First-principles data

clean c-TaN(100), distorted, reaction BuSH → SBu* + H* (by S-H scission, on the surface's metal atoms; BuSH = butanethiol), 1.54 nm² cell / r²SCAN+rVV10 (remark: a structure isn't fully relaxed; the ideal slab's distortion is peculiar to this cell) / S-H distance at the transition state (a bond that the reaction breaks): 1.59 Å / lower bound on the transition state's imaginary frequency: 797 cm-1 / zero-point correction to the transition-state energy (relative to the separated reactants): -0.10 eV